Calculated properties

Crystal	Space group	Method	Result
KLiCdSe2	P3m1	DFT (PBEsol)	ΔE_f -1.00 eV per atom
orthorhombic CuAl₇	Pmmm, orthorhombic	HSE12s	calculated E_gap 0.00 eV
trigonal CsKRb₂Te₂	P-3m1, trigonal	PBEsol+D3(BJ)	ΔE_f -1.02 eV per atom
trigonal B₄P₃Sb	P3m1, trigonal	PBE0-1/3	calculated minimum direct band gap 3.193 eV